Calculated properties

## TaNbO5 [P2/m]
DFT (PBEsol) results
lattice constant a: 6.796 Å
lattice constant b: 3.855 Å
lattice constant c: 7.677 Å
density: 6.094 g/cm³
mean distance to the nearest neighbour: 1.927 Å
β of the conventional cell: 106.5 °